compound	symmetry	case	method	remark	result
amorphous In-Zn-O with In:Zn = 5:1	-	O atom (bonded to 3 In and 1 Zn at 1.91 to 2.26 Å), quenched structure 6, no defects	r²SCAN	such values missed their lab check; a learned potential made the glass	¹⁷O NMR quadrupolar coupling parameter C_Q -1.83 MHz; asymmetry parameter η of the electric field gradient tensor 0.39
SiO$_2$ on polar-face GaN	-	added Ge atom (bonded to 3 N at 1.87 to 1.91 Å; 0.7 Å into the GaN from the interface at the Ga face (0001) of GaN) at a Ga dangling bond (backed by three N) with Ge in place of the Ga (charge +1; spin moment 1 μB; 0.7 Å into the GaN from the interface at the Ga face (0001) of GaN) in a stack	HSE06	one small model of the interface	IAO-derived net atomic charge q(Ge) in the ground state 1.01 e
hydroxylated α-Al$_2$O$_3$(0001) surface with 15.3 bridging OH groups per nm²	-	band of the symmetric Hf-O stretch of O bonded to C and Hf (mixed with the motion of the slab's own bonds; one mode per cell) at the reacting site after the step O-H* + Hf(OMe)4 → O-Hf(OMe)3* + MeOH, slab model with a cell area of 1.4 nm²	rev-vdW-DF2	the product may have lower forms	mean bond length ⟨r⟩ of the stretching bonds 2.019 Å
amorphous phase of In-Ga-Zn-O with 1:3:2 cation stoichiometry	-	O atom (neighbours Ga at 1.92 Å (which has 4 O), Ga at 1.94 Å (4 O), Zn at 2.01 Å (3 O), Zn at 2.07 Å (4 O); 3.51 Å from the defect) at an O vacancy holding one H (charge +1; as H on metal; the missing O was bonded to 1 Ga and 3 Zn; nearest metals Zn at 1.9 Å, Zn at 1.9 Å, Ga at 2.4 Å, Zn at 3.0 Å and Ga at 3.4 Å)	r2SCAN ΔSCF	not checked against measurements; a learned potential made the glass; without the cell's charged background, about 0.2 eV higher per unit of positive charge	O 1s core-level binding energy shift relative to the O average in the defect-free film 0.87 eV
O interstitial in an amorphous In-Zn mixed oxide (In:Zn = 1:5 by moles of metal)	-	site stable as a peroxide at charge 0, O coordinated by In (2.16 Å) and In (2.21 Å), its partner O by Zn (1.97 Å) and Zn (2.00 Å), with E$_F$ at the CBM and the chemical potential taken from ½O$_2$	r²SCAN	a learned potential made the glass; not checked against measurements, and a related check on crystals missed; one site in one model; includes a lasting rearrangement of the glass	ΔE$_f$ (charge -2) -1.00 eV
Al3Hf	I4/mmm	free-standing 1.05 nm diameter [100] nanowire, D022 structure, 20 atoms per repeat, as Al15Hf5, 300 K, current along the wire	PBEsol + non-self-consistent spin-orbit coupling on rescaled r2SCAN geometries	not checked against measurements; partly reconstructed from the ideal cut	ballistic conductance G$_b$ with E$_F$ shifted by -0.2 eV 5.80 G₀; ballistic conductance G$_b$ with E$_F$ shifted by -0.1 eV 5.94 G₀; ballistic conductance G$_b$ with E$_F$ shifted by +0.1 eV 6.11 G₀; ballistic conductance G$_b$ with E$_F$ shifted by +0.2 eV 6.11 G₀
amorphous In2O3	-	In atom (bonded to 6 O at 2.10 to 2.35 Å), defect-free, quenched sample 7	HSE06 on r2SCAN geometries	such values missed their lab check, which had only other elements; a learned potential made the glass	C_Q (e²qQ/h) of ¹¹⁵In -245 MHz
amorphous Ga-Zn-O with Ga:Zn = 5:1	-	O atom (bonded to 3 Ga and 1 Zn at 1.87 to 2.06 Å), quenched structure 5, no defects	r²SCAN	such values missed their lab check; a learned potential made the glass	¹⁷O NMR quadrupolar coupling parameter C_Q -2.67 MHz; asymmetry parameter η of the electric field gradient tensor 0.77